Computed values

S hopping along Si¹⁺-O-Si²⁺ at a Si(001)/SiO2 interface, model A (across 13: Si-O-Si 141°)
functional: r2SCAN (VASP, relaxed, arrangements: 3)
energy change in the hop: 0.380 eV

silicon atom jump along Si(0)-Si(II)-O at a thick interface between Si(001) and SiO2 (model A, entry 18, with Si-Si distance 2.41 Å and Si-O-Si angle 135°) under an applied strain of -3.0%
functional: HSE06 (CP2K, on relaxed structures, arrangements: 3)
energy change in the hop: 0.250 eV

oxygen diffusion via Si⁰–Si²⁺–O at the +2.0% strained Si(001)/SiO2 interface (model B, entry 35, d(Si–Si) = 2.42 Å, ∠Si–O–Si = 145°)
functional: HSE06 (VASP, on relaxed structures, arrangements: 3)
energy change in the hop: 5.98 eV

Si⁰–Si²⁺–O diffusion pathway for arsenic at the interface between (111) silicon and SiO2 (model A, entry 8: Si–Si = 2.41 Å, Si–O–Si = 130°)
functional: HSE06 (CP2K, on relaxed structures, arrangements: 3, spin orbit: False)
energy change in the hop: 1.09 eV